compound, symmetry, method, mass that the first step gives off as N2 [%]
AcMnN₂, "Cmce, orthorhombic", r²SCAN, 4.5
LaMnN₂, "C2, monoclinic", r²SCAN, 2.4